Simulation summary

formula & symmetry & method & result & lab value \\
\hline
RhLa & No. 194 & r2SCAN & E$_{f}$ -0.53 eV atom⁻¹ & RhLa (Cmcm): formation enthalpy = -113 kJ/mol (298 K, high temperature calorimetry) \\
barite-type caesium perchlorate & - & r2SCAN & net spin moment 0.00 μ_B/atom & - \\